First-principles data

Compound & Space group & Functional & Remark & Enthalpy of formation [eV atom⁻¹] & lab value \\
\hline
CaMg2Ga2 & I4/mmm & LAK & doubtful: it includes the strain energy of another functional's geometry & -0.3 & - \\
TaAsO5 & P4/n & rMS-RPBEl & - & -1.8 & - \\
LaRuGeN & P4/nmm, #129 & DFT-PBEsol & - & -0.8 & - \\
WS3 & P4/nmm & DFT (LDA) & doubtful: it includes the strain energy of another functional's geometry & -0.1 & - \\
BeZn$_2$Se$_3$ & P3m1, #156 & SevenNet-l3i5 (machine-learned potential) & - & -0.7 & - \\
rhombohedral AuBr₆Cs & R3̄ & r²SCAN+D3(BJ)-ATM & - & -0.8 & - \\
tetragonal SrNbO$_3$ & - & DFT (LDA) & doubtful: it includes the strain energy of another functional's geometry & -3.3 & - \\
zirconium germanate & C222$_1$, #20 & DFT (r2SCAN) & doubtful: it includes the strain energy of another functional's geometry & -2.6 & - \\
yttrium(III) selenide & P2$_1$/m, #11 & vdW-DF3-opt1 & doubtful: it includes the strain energy of another functional's geometry & -1.9 & - \\
Ti2CdC & P63/mmc & rev-vdW-DF2 & - & -0.6 & - \\
NiAg$_2$Sn$_2$ & P$\bar{6}$m2, #187 & r²SCAN-L & - & 0.0 & - \\
Pb$_2$ZnSSe$_2$ & P$\bar{3}$m1, #164 & hybrid DFT (HSE06) & - & -0.5 & - \\
Y3Zn2Ga & P-3m1 & hybrid DFT (HSE06) & doubtful: it includes the strain energy of another functional's geometry & -0.5 & - \\
B$_3$N$_2$P & Imm2, #44 & MACE-MPA-0 (machine-learned potential) & - & -0.4 & - \\
Ti2Zr2GeSi & P4mm & MACE-MPA-0 (machine-learned potential) & - & -0.5 & - \\
scandium thiophosphate & P$\bar{1}$, #2 & rVV10 & - & -1.1 & - \\
calcite-type SrCO3 & R-3c & DFT-PBEsol & - & -2.3 & SrCO3 (Pnma): formation enthalpy = -1220.1 kJ/mol (298 K) \\
Sr$_3$Sc$_2$Ag$_2$O$_5$Se$_2$ & I4/mmm, #139 & DFT-PBEsol & - & -2.5 & - \\
La3Bi6Sb2As & C2/m & DFT (r2SCAN) & - & -0.6 & - \\
CsRb$_2$Na$_3$As$_2$ & R$\bar{3}$m, #166 & MACE-MPA-0 (machine-learned potential) & - & -0.3 & - \\
Lu$_2$N & R$\bar{3}$m, #166 & optB88-vdW & doubtful: it includes the strain energy of another functional's geometry & -1.4 & - \\
RbYS$_2$ & P$\bar{3}$m1, #164 & SOGGA & - & -1.8 & - \\
BaSr$_3$Mg$_2$As$_2$P$_2$ & Cm, #8 & DFT-PBEsol & - & -1.1 & - \\
V$_3$Pd$_4$ & P6/mmm, #191 & OFR2 & - & -0.2 & - \\
La$_3$Zr$_2$N$_4$ & P$\bar{3}$m1, #164 & OFR2 & - & -1.6 & - \\
MgIrCuGa & F$\bar{4}$3m, #216 & MACE-MPA-0 (machine-learned potential) & - & -0.3 & - \\
BaHgPH & P4/nmm, #129 & DFT-PBEsol & - & -0.5 & - \\
ZnLa$_2$SiO$_6$ & R$\bar{3}$, #148 & LAK & - & -3.2 & - \\
NaRbSe & P4/nmm, #129 & rMS-RPBEl & - & -0.8 & - \\
TiMoCN & P$\bar{3}$m1, #164 & r²SCAN-L & - & -0.8 & - \\
TaW$_2$Mo$_2$C$_5$ & P3m1, #156 & SCAN & - & -0.1 & - \\
SrCa$_3$N$_2$F$_2$ & R$\bar{3}$m, #166 & hybrid DFT (HSE06) & - & -2.0 & - \\